Crystal & Symmetry & System & Theory & Unit-cell parameter a [Å] & c [Å] & Density [g/cc] & Mean NN distance [Å] & Shortest Ca–X distance (X in the first shell) [Å] & Largest Ca–ligand distance in the first coordination shell [Å] \\
\hline
Ca2ZrS2Se2 & I4/mmm & at 1 GPa & r2SCAN & 4.882 & 15.02 & 3.650 & 2.609 & 2.816 & 3.506 \\